Simulation summary

| formula | case | theory | remark | energy change from the bare film (per HF taken up, negative if favorable) [eV] |
|---|---|---|---|---|
| unsupported (110) nanosheet comprising 6 cationic layers of t-ZrO₂ (P42/nmc) | indexed in a 3.6 × 3.6 × 5.2 Å basis, double-sided HF adsorption, 1 per side per 26 Å² cell | r2SCAN on r2SCAN+rVV10 geometries | not checked against measurements; the bare film is only metastable; it may have no barrier to the lower form; only metastable | -2.296 |